Within r²SCAN+rVV10, the (11-20) surface of Ga2GeSiSe2 (space group R3m) is found to have a surface energy of 1.03 J/m².
PdThSe<sub>2</sub> (space group P2<sub>1</sub>/c, no. 14) was studied in r2SCAN, where its shear modulus equals 32 GPa and its Young's modulus equals 86 GPa.
Ca2Ge7O16 (space group P-4b2) was studied in G0W0 with spin-orbit coupling, where its computed band gap equals 5.99 eV. When it is measured, the optical gap is 5.5 eV (powder, diffuse reflectance).
Ge<sub>2</sub>SiO<sub>6</sub> (space group P4<sub>2</sub>/mnm, no. 136) was studied in r²SCAN, averaged at 300 K, over all directions, where its mean hole mass equals 1.37 mₑ.
Co<sub>3</sub>InN (space group Pm-3m, no. 221) was studied in r2SCAN, where its formation energy equals 0.00 eV per atom.
Te on I's site in SnGe2I6 (space group Fdd2) was studied in r²SCAN+rVV10, against HSE06's band edges, where its defect's donor level, below the conduction-band bottom equals 2.07 eV, its dopant acceptor level above the valence-band top equals 0.52 eV and its defect's deepest level, from the nearer band edge equals 0.52 eV.
Within r2SCAN, CoAu<sub>7</sub>As<sub>16</sub> (space group P1, no. 1) is found to have a largest atomic moment of 1.22 μB, a magnetisation of 0.00 T, a size of the spin polarisation at Fermi level of 0.00 % and a lead of parallel spins over the best other order of -8 meV per magnetic atom.
Lu3Ru2Ge3 (space group Cmcm) was studied in r2SCAN, where its shear modulus equals 67 GPa and its Young's modulus equals 169 GPa.